1. non-crystalline InGaZnO₄, O atom (bonded to 2 In and 1 Ga; 2.29 Å from the defect) at interstitial H (charge +1; as a hydroxyl; nearest metals Zn at 2.2 Å, Zn at 2.4 Å, In at 2.5 Å, Ga at 2.7 Å and Ga at 2.8 Å): r2SCAN meta-GGA (remark: such values missed their lab check; a learned potential made the glass) C_Q (e²qQ/h) of ¹⁷O 5.94 MHz, EFG tensor asymmetry 0.66
2. amorphous InZnO_x (In/Zn = 1/3), O atom (bonded to 1 In and 3 Zn at 1.89 to 2.22 Å), no defects, quench #2: r²SCAN with semicore states (remark: such values missed their lab check; a learned potential made the glass) C_Q (e²qQ/h) of ¹⁷O 1.70 MHz
3. non-crystalline In–Ga–Zn oxide with [In]:[Ga]:[Zn] = 2:2:1, O atom (bonded to 1 Ga and 3 Zn; 3.99 Å from the defect) at interstitial H (charge +1; as a hydroxyl; nearest metals Ga at 2.5 Å, Zn at 2.6 Å, In at 2.8 Å, In at 2.8 Å and In at 3.0 Å): LAK on r²SCAN geometries (remark: such values missed their lab check; a learned potential made the glass) C_Q (e²qQ/h) of ¹⁷O -1.90 MHz
4. amorphous In-Ga-Zn oxide (In:Ga:Zn = 3:1:2), O atom (bonded to 2 In and 1 Ga; 3.06 Å from the defect) at an O vacancy holding two H (charge +2; as one H on metal and a hydroxyl; the missing O was bonded to 2 In and 1 Ga; nearest metals In at 2.1 Å, In at 2.4 Å, Ga at 2.4 Å, Ga at 3.2 Å and Zn at 3.5 Å): r2SCAN meta-GGA (remark: such values missed their lab check; a learned potential made the glass) C_Q (e²qQ/h) of ¹⁷O 5.63 MHz, EFG tensor asymmetry 0.47
5. amorphous In-Ga-Zn oxide (In:Ga:Zn = 4:2:3), O atom (bonded to 1 In, 1 Ga and 2 Zn; 2.91 Å from the defect) at an O vacancy (charge 0; the missing O was bonded to 3 In; nearest metals In at 1.6 Å, In at 2.0 Å, In at 2.2 Å, Ga at 3.0 Å and Zn at 3.2 Å): r2SCAN meta-GGA (remark: such values missed their lab check; a learned potential made the glass) C_Q (e²qQ/h) of ¹⁷O 3.02 MHz, EFG tensor asymmetry 0.47
6. non-crystalline In–Ga–Zn oxide with [In]:[Ga]:[Zn] = 5:1:3, O atom (bonded to 2 In and 1 Zn; 2.58 Å from the defect) at interstitial H (charge -1; as H on metal; nearest metals In at 1.8 Å, Zn at 1.9 Å, In at 2.3 Å, Ga at 2.5 Å and Zn at 3.4 Å): LAK on r²SCAN geometries (remark: such values missed their lab check; a learned potential made the glass; usually not the lowest form at this charge) C_Q (e²qQ/h) of ¹⁷O 4.77 MHz
7. non-crystalline In–Ga–Zn oxide with [In]:[Ga]:[Zn] = 3:1:1, O atom (bonded to 2 In and 1 Ga at 1.83 to 2.18 Å), no defects, quench #2: LAK on r²SCAN geometries (remark: such values missed their lab check; a learned potential made the glass) C_Q (e²qQ/h) of ¹⁷O 3.48 MHz
8. amorphous InGaO_x (In/Ga = 3/1), O atom (bonded to 3 In at 2.02 to 2.09 Å), no defects, quench #1: HSE06 on r²SCAN geometries (remark: such values missed their lab check; a learned potential made the glass) C_Q (e²qQ/h) of ¹⁷O 4.82 MHz
9. non-crystalline In–Ga–Zn oxide with [In]:[Ga]:[Zn] = 2:1:1, O atom (bonded to 3 Ga; 2.75 Å from the defect) at an O vacancy (charge +2; the missing O was bonded to 1 In, 2 Ga and 1 Zn; nearest metals Ga at 2.1 Å, Ga at 2.2 Å, In at 2.7 Å, Ga at 3.0 Å and Zn at 3.1 Å): LAK on r²SCAN geometries (remark: such values missed their lab check; a learned potential made the glass; includes a lasting rearrangement of the glass) C_Q (e²qQ/h) of ¹⁷O 4.98 MHz
10. non-crystalline In–Ga–Zn oxide with [In]:[Ga]:[Zn] = 10:1:1, O atom (bonded to 4 In; 3.32 Å from the defect) at interstitial H (charge +1; as a hydroxyl; nearest metals In at 2.5 Å, In at 2.6 Å, In at 2.8 Å, In at 2.9 Å and In at 2.9 Å): LAK on r²SCAN geometries (remark: such values missed their lab check; a learned potential made the glass; the structure isn't a minimum in HSE06; includes a lasting rearrangement of the glass) C_Q (e²qQ/h) of ¹⁷O -2.66 MHz